Calculated properties

| formula | space group | system | functional | remark | result |
|---|---|---|---|---|---|
| La₂Cu₂Ga | P4/mbm, No. 127 | - | GGA-PBEsol | - | DOS near EF (about ±0.2 eV) 0.732 states/eV per atom; Hill shear modulus 20.39 GPa; Young's modulus (Voigt–Reuss–Hill average) 55.42 GPa; elastic stiffness coefficient c11 74.16 GPa; elastic stiffness coefficient c12 56.42 GPa; elastic stiffness coefficient c13 60.53 GPa |
| Pt2Ge | P31m | Cu substituting for Ge (site 1 of 2), 1 in 9 | GGA-PBEsol | - | DOS near EF (about ±0.4 eV) 0.429 states/eV per atom |
| YAuCuIn | - | (110)-oriented film, approximately 10 Å thick, with Pt on the outermost Au sites | GGA-PBEsol | doubtful | DOS near EF (about ±0.2 eV) 0.601 states/eV per atom |
| TbAgTe₂(001) slab | P4̄2₁m, No. 113 | 9.4-Å-thick slab | PET-OMat-S (machine-learned potential) | not the ground state | γ_surf 0.22 J/m2 |
| RuRhNiAl₃ | P4mm, No. 99 | - | LDA | - | DOS near EF (about ±0.4 eV) 0.329 states/eV per atom |
| Nb₃Se₂ | I4/mmm, No. 139 | two-dimensional (2D) nanosheet, layer number N = 1 | rVV10 | - | electron work function 4.12 eV |
| HfZrS2Te2 | C2/m | sheet, 1 layer | r²SCAN+SOC | doubtful: it includes the strain energy of another functional's geometry | ΔHf -1.38 eV per atom |
| NbMo₂Se₂Te₄ | P3m1, No. 156 | I replacing Te (ITe) (site 3 of 4), sublattice concentration 1/16 | HSE06 | doubtful: it includes the strain energy of another functional's geometry | ΔE_sub 0.72 eV |
| TaSi₂ | P3₁12, No. 151 | Ti replacing Si (TiSi), sublattice concentration 1/18 | r²SCAN+SOC | - | DOS near EF (about ±0.4 eV) 0.312 states/eV per atom |
| La3Y2Sn3 | P63/mcm | neutral Sn vacancy, 32-atom cell | r²SCAN | - | average nearest-neighbor outward relaxation at the defect site 0.005 Å; maximum displacement of a host atom from its unrelaxed position 0.254 Å |
| ScInGaCrO₆ | R3, No. 146 | - | HSE06 | - | Hill shear modulus 92.37 GPa; Young's modulus (Voigt–Reuss–Hill average) 241.3 GPa; elastic stiffness coefficient c11 350.5 GPa; elastic stiffness coefficient c12 169.7 GPa; elastic stiffness coefficient c13 133.0 GPa; elastic stiffness coefficient c33 306.3 GPa |
| SrCa₃Au₂O₄Cl₂ | Pm, No. 6 | - | GGA-PBEsol | - | hole effective mass mh* harmonically averaged over directions 5.484 m_e; Hill shear modulus 21.21 GPa; Young's modulus (Voigt–Reuss–Hill average) 57.03 GPa; highest phonon frequency at q = 0 for the cell used in the calculation 604.5 1/cm; energy relative to the composition-weighted average of Ca₂AuO₂Cl and Sr₂AuO₂Cl in their R3̄m forms 7.309 meV/atom; ν (Hill average) 0.345 |
| BaMn2PAs | I4mm | Al substituting for Mn, 1 in 10 | r²SCAN | doubtful: the cells may be in different spin or electronic states, so their differences needn't come from the stated change | DOS near EF (about ±0.4 eV) 0.508 states/eV per atom |
| orthorhombic perovskite SrZrO₃ | Pnma, No. 62 | P replacing O (PO) (site 2 of 2), sublattice concentration 1/24 | HSE06 | - | lattice parameter a 5.939 Å; lattice parameter b 8.139 Å; c 5.901 Å; average of the 2 shortest interatomic distances from the doping site 2.468 Å; relative change in volume per atom 3.387 % |
| TiRhCoZn | F-43m | (110) surface, 6.2 Å film | r²SCAN | - | avg. NN distance rNN 2.455 Å; film thickness t from the outermost nuclear positions 4.674 Å; minimum distance between any two atoms 2.398 Å |
| Au₅Zn₂(001) slab | C2/c, No. 15 | 7.3-Å-thick slab | GGA-PBEsol | doubtful | DOS near EF (about ±0.2 eV) 0.297 states/eV per atom |
| YNbSi(100) slab | P4/nmm, No. 129 | 11.9-Å-thick slab | r²SCAN | - | electron work function 3.69 eV |
| CaPb₂Br₆ | - | neutral Br vacancy (VBr) (next to 1 Ca and 2 Pb) in a sheet, periodic cell with 27 atoms | r²SCAN | - | calculated max. energy gap near EF 1.997 eV; calculated energy separation between the highest filled and lowest empty states 0.848 eV |
| Ti₂CuAl₄ | R3m, No. 160 | - | HSE12 | - | DOS near EF (about ±0.2 eV) 0.512 states/eV per atom |
| ordered PbS₀.₂Se₀.₈(001) slab | I4/m, No. 87 | 12.1-Å-thick slab | HSE06 | - | electron affinity (EA) 3.10 eV |
| BaAu5 | P6/mmm | (10-10) surface, 4.0 Å film | HSE06 | doubtful | DOS near EF (about ±0.2 eV) 0.207 states/eV per atom |
| NaFeO₆I | P312, No. 149 | - | LDA+U | - | net magnetic moment μ 0.22 μB per atom |
| B₂PAs | Cm, No. 8 | neutral As vacancy (VAs), 36-atom supercell under +1.2% (101̄0) biaxial strain ({211} of the parent cubic lattice), pure-element chemical potentials | LDA | doubtful: it includes the strain energy of another functional's geometry | ΔEf 5.62 eV |
| RbTlBr₃ | R3̄, No. 148 | Hg replacing Tl (HgTl) (site 1 of 2), sublattice concentration 1/6 | r²SCAN | doubtful | ΔE_sub 1.07 eV |
| Ag₂InSnTe₄ | I4̄2m, No. 121 | Ti replacing Sn (TiSn), sublattice concentration 1/4 | mBEEF | - | DOS near EF (about ±0.4 eV) 0.245 states/eV per atom; spin polarization near EF 14.72 %; cell spin magnetic moment 1.145 μB; maximum spin magnetic moment on a single atom 1.101 μB |
| KRhTe₂ | P3̄m1, No. 164 | Ru replacing Rh (RuRh), sublattice concentration 1/9 | MACE-MPA-0 (machine-learned potential) | - | ΔE_sub 0.79 eV |
| Hg₂Zn₄S₃Se₃ | P1, No. 1 | - | r²SCAN | - | lattice parameter a 3.991 Å; lattice parameter b 6.613 Å; c 10.69 Å |
| LaSeCl | Pnma | neutral La vacancy, 24-atom cell | HSE06 | - | calculated max. energy gap near EF 0.873 eV; calculated energy separation between the highest filled and lowest empty states 0.785 eV; cell spin magnetic moment 1 μB; maximum spin magnetic moment on a single atom 0.212 μB |
| ScTi₃ | - | (001)-oriented film, approximately 9 Å in thickness, {0001}-oriented in the parent hexagonal frame, tin in place of the outermost scandium | r²SCAN | - | DOS near EF (about ±0.2 eV) 0.824 states/eV per atom; spin polarization near EF -22.36 %; maximum spin magnetic moment on a single atom 0.849 μB |
| RhPtNi₂(100) slab | I4̄m2, No. 119 | 3.6-Å-thick slab | r²SCAN | - | DOS near EF (about ±0.2 eV) 0.948 states/eV per atom; maximum spin magnetic moment on a single atom 1.175 μB |
| Sr₂NiO₃Cl(100) slab | P4/nmm, No. 129 | 5.7-Å-thick slab | r²SCAN | - | electron work function 4.45 eV |
| MgRh₃B | Pm3̄m, No. 221 | neutral native B interstitial (Bᵢ), periodic cell with 35 atoms | mBEEF | - | DOS near EF (about ±0.4 eV) 0.606 states/eV per atom |